{"formula": "diamond cubic Si", "case": "Cl–vacancy defect pair (Clᵢ–V_Si), most stable geometry for each charge state", "xc": "HSE06 hybrid DFT", "minimum eigenvalue of the elastic dipole tensor P(q = +2), electron chemical potential at the VBM (positive for a defect that expands the host) [eV]": 4.2, "intermediate principal double-force moment of the defect (elastic dipole, positive = expansive), charge +2, Fermi level at the top of the valence band [eV]": 7.8, "maximum principal elastic dipole, charge +2, EF − E_VBM = 0 (positive for expansion) [eV]": 8.2}
{"formula": "a 4-atom Rh cluster on β-Si3N4(10-10) with 4.5 NH2 and 4.5 NH per nm²", "case": "lowest form found, unreacted with the surface", "xc": "HSE06+D3(BJ)//r2SCAN+rVV10", "remark": "the same calculation in r2SCAN+rVV10 missed its lab check; may include a change of the surface itself; an atom lies within the surface", "cohesive energy per atom of the adsorbed cluster, including its bonding to the surface, vs. free atoms (positive = bound) [eV]": 2.81, "reaction energy for dissociation into adsorbed fragments of 2 and 2 atoms [eV]": 2.74}
{"formula": "monoclinic HfO₂", "case": "substitutional P impurity at the O site, O site surrounded by 3 Hf atoms averaging 2.08 Å away, m_tot(q = 0) = 1 μB, m_tot(q = -1) = 0 μB", "xc": "HSE06 hybrid DFT", "remark": "one charge is never the lowest (negative U); the host also self-traps holes; such values missed their lab check", "full width at half maximum of the emission band at 0 K for hole capture at charge -1 [eV]": 0.50}
{"formula": "amorphous InGaZnO_x (In/Ga/Zn molar ratio 1/3/2)", "case": "Ga atom (neighbours O at 1.83, 1.89 and 1.92 Å; H at 1.60 Å; nearest metal Zn at 2.81 Å; 1.6 Å from the defect) at an O vacancy holding two H (charge 0; as two H on metals; the missing O was bonded to 1 Ga and 3 Zn; nearest metals Ga at 1.8 Å, Zn at 2.0 Å, Zn at 2.2 Å, Zn at 2.2 Å and Ga at 3.0 Å)", "xc": "HSE06 on r2SCAN geometries", "remark": "such values missed their lab check; a learned potential made the glass", "quadrupole interaction constant C_Q of the ⁷¹Ga nucleus [MHz]": -18.1, "quadrupole asymmetry parameter η": 0.61}
{"formula": "amorphous SiO₂ with 4.1 OH/nm²", "case": "reaction O-H* + Ru(EtCp)2 → O-Ru(EtCp)* + EtCpH (Ru(EtCp)2 = bis(ethylcyclopentadienyl)ruthenium) at a full inhibitor layer of 2,2,6,6-tetramethyl-3,5-heptanedione (enol) (bound by Hthd + OH* → C11H19O2* + H2O; 1.4 per nm²), less one molecule per cell,, surface cell area 1.45 nm²", "xc": "optB88-vdW//r2SCAN+rVV10", "remark": "not checked against measurements; one patch of a glass that a learned potential made; the slab has a lower form", "transition-state level, with the zero of energy at the separated reactants [eV]": 0.18, "activation barrier from the adsorbed state [eV]": 1.55, "adsorbed-product state energy with respect to the isolated reactants [eV]": -0.76, "E(separated products) − E(separated reactants) [eV]": 1.40}
{"formula": "Pca2₁ Hf₀.₅Zr₀.₅O₂ with 18.8% Ce on the cation sites", "case": "zero stress, one Hf₁₃Zr₁₃Ce₆O₆₄ special quasirandom structure (SQS)", "xc": "HSE06 hybrid DFT", "remark": "not checked against measurements", "Hill-averaged bulk modulus [GPa]": 208, "Hill average of the shear modulus, μH [GPa]": 97}
{"formula": "gaseous NiOF⁻", "case": "triplet, anion of: fluorooxonickel", "xc": "ωB97X-D3(BJ)", "stockholder (Hirshfeld) charge on Ni [e]": 0.00, "stockholder (Hirshfeld) charge on O [e]": -0.57, "stockholder (Hirshfeld) charge on F [e]": -0.43, "Hirshfeld ρs(Ni)": 1.33, "Hirshfeld ρs(O)": 0.60, "Hirshfeld ρs(F)": 0.07}
{"formula": "gas-phase reaction Si(OCH3)3(CH2CH2CH3) + SiH3NHSiH3 → Si(OCH3)2(N(SiH3)2)(CH2CH2CH3) + CH3OH", "case": "second reactant: a molecular model of an imide bridge; surface modeled: silicon nitride", "xc": "ωB97M-V//ωB97X-D3(BJ)", "remark": "not checked against measurements", "ΔH of reaction at 298 K [kJ/mol]": 21.7, "ΔGr at 1 bar and 100 °C [kJ/mol]": 32.3, "ΔGr at 1 bar and 200 °C [kJ/mol]": 34.8, "ΔGr at 1 bar and 300 °C [kJ/mol]": 37.2, "ΔGr at 1 bar and 400 °C [kJ/mol]": 39.6}